With PBEsol+DMFT, we obtain for a W_V center in 1T-VS2 (1 of 9 replaced) a largest lasting moment of a d shell in the paramagnet of 0.342 μB and a largest instantaneous moment of a d shell of 1.837 μB. Calculations on a Cd_Al center in L10 AlMn (1 of 16 replaced) with PBEsol+DMFT yield a largest lasting moment of a d shell in the paramagnet of 2.693 μB and a largest instantaneous moment of a d shell of 3.054 μB. With PBEsol+DMFT, we obtain for Co3RhMn4 (I4/mmm, tetragonal) a largest lasting moment of a d shell in the paramagnet of 3.414 μB and a largest instantaneous moment of a d shell of 3.606 μB. Calculations on MnHf2O3 (P-62c, hexagonal) with PBEsol+DMFT yield a largest lasting moment of a d shell in the paramagnet of 4.464 μB and a largest instantaneous moment of a d shell of 4.537 μB. Calculations on a Ga_Al center in AlPtFeHf (F-43m, cubic) (1 of 8 replaced) with PBEsol+DMFT yield a largest lasting moment of a d shell in the paramagnet of 1.272 μB and a largest instantaneous moment of a d shell of 1.965 μB. Calculations on a Ge_Sn center in SnCo2Fe4Si (P-4m2, tetragonal) (25% Ge substitution) with PBEsol+DMFT yield a largest lasting moment of a d shell in the paramagnet of 2.503 μB and a largest instantaneous moment of a d shell of 2.711 μB. Calculations on a W_Cr center in Mn3CrV4 (P4/mmm, tetragonal) (1 of 4 replaced) with PBEsol+DMFT yield a largest lasting moment of a d shell in the paramagnet of 0.303 μB and a largest instantaneous moment of a d shell of 1.975 μB. With PBEsol+DMFT, we obtain for a Cr_Mo center in Mo2CaO4 (Imma, orthorhombic) (1 of 8 replaced) a largest lasting moment of a d shell in the paramagnet of 2.904 μB and a largest instantaneous moment of a d shell of 3.039 μB. With PBEsol+DMFT, we obtain for Al substituting for Pt in L12 MnPt3 (Pm-3m) (1 in 24) a largest lasting moment of a d shell in the paramagnet of 3.949 μB and a largest instantaneous moment of a d shell of 4.056 μB. With PBEsol+DMFT, we obtain for Pd3Co5 (R3m, rhombohedral) a largest lasting moment of a d shell in the paramagnet of 1.755 μB and a largest instantaneous moment of a d shell of 1.942 μB. With PBEsol+DMFT, we obtain for a neutral V_P center in Co2LaSiP (I4mm, tetragonal) (25 atoms per supercell) a largest lasting moment of a d shell in the paramagnet of 0.313 μB and a largest instantaneous moment of a d shell of 1.417 μB. With PBEsol+DMFT, we obtain for SnMnTl2Cl6 (R-3, rhombohedral) (remark: not the ground state) a largest lasting moment of a d shell in the paramagnet of 4.846 μB and a largest instantaneous moment of a d shell of 4.862 μB. With PBEsol+DMFT, we obtain for a Hf_Ti center in TiScMgS4 (Imma, orthorhombic) (1 of 4 replaced) a largest lasting moment of a d shell in the paramagnet of 1.124 μB and a largest instantaneous moment of a d shell of 1.665 μB. Calculations on a Cd_Ga center in GaAu2Mn (Fm-3m, cubic) (1 of 8 replaced) with PBEsol+DMFT yield a largest lasting moment of a d shell in the paramagnet of 3.789 μB and a largest instantaneous moment of a d shell of 3.881 μB. Calculations on IrCo2NiGa4 (R-3m) with PBEsol+DMFT yield a largest lasting moment of a d shell in the paramagnet of 0.425 μB, a largest instantaneous moment of a d shell of 1.411 μB and a mass enhancement of the quasiparticles of 1.608. Calculations on a K_Sr center in cubic perovskite FeSrO3 (Pm-3m, cubic) (1 of 8 replaced) with PBEsol+DMFT yield a largest lasting moment of a d shell in the paramagnet of 3.610 μB and a largest instantaneous moment of a d shell of 3.789 μB. With PBEsol+DMFT, we obtain for Cu4NiSi2S7 (P1) a largest lasting moment of a d shell in the paramagnet of 0.681 μB and a largest instantaneous moment of a d shell of 1.062 μB. With PBEsol+DMFT, we obtain for S substituting for Cl in Cu2Te2O5Cl2 (P-4) (12.5% S) (remark: not the ground state) a largest lasting moment of a d shell in the paramagnet of 0.855 μB and a largest instantaneous moment of a d shell of 0.936 μB. With PBEsol+DMFT, we obtain for a slab model of the (100) surface of PdRhAs (≈8-Å-thick layer with the outermost Rh substituted by Cu, indices in the ordered crystal's lattice basis) a largest lasting moment of a d shell in the paramagnet of 0.058 μB, a largest instantaneous moment of a d shell of 1.197 μB and a mass enhancement of the quasiparticles of 1.050. With PBEsol+DMFT, we obtain for MnCa2N3 (P-1, triclinic) a largest lasting moment of a d shell in the paramagnet of 0.592 μB, a largest instantaneous moment of a d shell of 1.895 μB and a mass enhancement of the quasiparticles of 1.639. Calculations on a two-dimensional crystal of PdLi2Br6 (P-31m, trigonal) (1-layer) with PBEsol+DMFT yield a largest lasting moment of a d shell in the paramagnet of 0.000 μB and a largest instantaneous moment of a d shell of 1.005 μB. With PBEsol+DMFT, we obtain for VZr2NaF11 (C2/m, monoclinic) a largest lasting moment of a d shell in the paramagnet of 2.966 μB and a largest instantaneous moment of a d shell of 3.005 μB. Calculations on CuNiTe(001) (P4/nmm, tetragonal) (thickness t = 11.5 Å) with PBEsol+DMFT yield a largest lasting moment of a d shell in the paramagnet of 0.106 μB, a largest instantaneous moment of a d shell of 0.942 μB and a mass enhancement of the quasiparticles of 1.306. With PBEsol+DMFT, we obtain for TiCo4Ni4 (I4/mmm) a largest lasting moment of a d shell in the paramagnet of 0.724 μB, a largest instantaneous moment of a d shell of 1.609 μB and a mass enhancement of the quasiparticles of 2.061. With PBEsol+DMFT, we obtain for a neutral Al vacancy in LiTaCoAl (F-43m) (32-atom cell) a largest lasting moment of a d shell in the paramagnet of 0.021 μB and a largest instantaneous moment of a d shell of 1.323 μB. Calculations on AgNiSe3 (C2/m, monoclinic) with PBEsol+DMFT yield a largest lasting moment of a d shell in the paramagnet of 0.128 μB, a largest instantaneous moment of a d shell of 1.073 μB and a mass enhancement of the quasiparticles of 1.222. With PBEsol+DMFT, we obtain for a slab model of the (0001) surface of CoRh2 (~13 Å thick ({111} of the parent cubic lattice), outermost Rh replaced by Ir) a largest lasting moment of a d shell in the paramagnet of 0.884 μB, a largest instantaneous moment of a d shell of 1.674 μB and a mass enhancement of the quasiparticles of 1.815. Calculations on Zn2Rh2Mg (P4/mbm, tetragonal) with PBEsol+DMFT yield a largest lasting moment of a d shell in the paramagnet of 0.026 μB, a largest instantaneous moment of a d shell of 1.000 μB and a mass enhancement of the quasiparticles of 1.078. With PBEsol+DMFT, we obtain for PtRu(110) (P4/nmm, tetragonal) (thickness t = 3.8 Å) a largest lasting moment of a d shell in the paramagnet of 0.352 μB, a largest instantaneous moment of a d shell of 1.663 μB and a mass enhancement of the quasiparticles of 1.280. Calculations on NiCo2Ta(0001) (R-3m, rhombohedral) (thickness t = 6.2 Å) with PBEsol+DMFT yield a largest lasting moment of a d shell in the paramagnet of 0.475 μB, a largest instantaneous moment of a d shell of 1.498 μB and a mass enhancement of the quasiparticles of 1.786. Calculations on a Rh_Mg center in antifluorite Mg2Ge (Fm-3m, cubic) (12.5% Rh substitution) with PBEsol+DMFT yield a largest lasting moment of a d shell in the paramagnet of 0.131 μB and a largest instantaneous moment of a d shell of 1.134 μB. Calculations on Zr substituting for Ti in Fe2TiO5 (C2/c) (1 in 4) with PBEsol+DMFT yield a largest lasting moment of a d shell in the paramagnet of 4.676 μB and a largest instantaneous moment of a d shell of 4.707 μB.